formula, symmetry, system, functional, magnetic-ion contribution to the states at the poorer edge of the DMFT gap (0 if there is no gap or a wide band sets it) [%]
HfMnGe, #189, "double counting: fixed, kelvin: 600", r2SCAN+DMFT at 600 K with a fixed double counting, 0.00
Fe2IrGa, #216, "double counting: fixed, kelvin: 600", r2SCAN+DMFT at 600 K with a fixed double counting, 0.00
TiAuAl, P63/mmc, "double counting: fixed, kelvin: 600", r2SCAN+DMFT at 600 K with a fixed double counting, 0.00
cubic SrVO3, -, "double counting: following, kelvin: 600", r2SCAN+DMFT at 600 K, 0.00